{"compound": "amorphous InGaZnO4 (quenching rate = 270 K/ps) with one O atom replaced by Cl", "system": "at an O site originally bonded to Ga at 1.82 Å, In at 2.14 Å, In at 2.32 Å", "method": "DFT-HSE06", "remark": "a learned potential made the glass; not checked against measurements; one site in one model; includes a lasting rearrangement of the glass", "(1+/1-) level's depth below the conduction band minimum [eV]": -0.47}